Calculated properties

B4P3As in P3m1, No. 156, (11-20) face, 4.8 Å film; DFT (LDA) (remark: doubtful: it includes the strain energy of another functional's geometry); surface formation energy 1.98 J/m^2
uranium trisilicide (USi3) in Pm-3m, No. 221, (3 1 1) face, 12.0 Å film; PET-MAD-S 1.6 (machine-learned potential); surface formation energy 1.79 J/m^2
Ti3MoIr2 in Cmmm, No. 65, (1 0 0) face, 10.9 Å film; DFT-r2SCAN; surface formation energy 2.62 J/m^2
MgCd3Se3Te in P3m1, No. 156, (11-20) face, 10.9 Å film; r2SCAN+D3(BJ)+SOC (remark: doubtful: it includes the strain energy of another functional's geometry); surface formation energy 0.42 J/m^2
SnGeSiO6 in P312, (11-20) surface, 4.8 Å film; MACE-MPA-0 (machine-learned potential); surface formation energy 1.13 J/m^2
YGaN2 in P3m1, No. 156, (11-20) face, 3.5 Å film; vdW-DF (remark: doubtful: it includes the strain energy of another functional's geometry); surface formation energy 0.98 J/m^2
GaGe2Sb in I-42d, (110) surface, 8.4 Å film; DFT-r2SCAN; surface formation energy 0.80 J/m^2
Ca3Mg4 in P63/m, No. 176, (0001) face, 13.6 Å film; DFT-HSE06 (remark: doubtful: it includes the strain energy of another functional's geometry); surface formation energy 0.53 J/m^2
Cs2PbZn2S4 in C2/m, No. 12, (0 1 0) face, 4.0 Å film; DFT-HSE06; surface formation energy 0.24 J/m^2
Sc2NiIn in P4/mmm, No. 123, (1 1 0) face, 9.0 Å film; DFT-HSE06 (remark: doubtful: it includes the strain energy of another functional's geometry); surface formation energy 1.16 J/m^2
InAlTe2 in R3m, No. 160, (11-20) face, 8.1 Å film; PET-OMAD-S (machine-learned potential) (remark: doubtful); surface formation energy 0.20 J/m^2
Ti2V4W3 in P-3m1, No. 164, (10-10) face, 11.3 Å film; HSEsol (remark: doubtful: it includes the strain energy of another functional's geometry); surface formation energy 3.23 J/m^2
SrPdAgAs2 in P4/nmm, (100) surface, 8.8 Å film; vdW-DF (remark: doubtful: it includes the strain energy of another functional's geometry); surface formation energy 0.77 J/m^2
Ti2TaRu6Al3 in P-3m1, No. 164, (10-10) face, 3.7 Å film; r2SCAN+SOC (remark: doubtful: it includes the strain energy of another functional's geometry); surface formation energy 2.88 J/m^2
InGa2N2As in P3m1, No. 156, (11-20) face, 7.1 Å film; DFT-HSE06 (remark: doubtful: it includes the strain energy of another functional's geometry); surface formation energy 0.53 J/m^2
CsRbHOCl in Cm, No. 8, (0 1 0) face, 6.5 Å film; N12 (remark: doubtful: it includes the strain energy of another functional's geometry); surface formation energy 0.23 J/m^2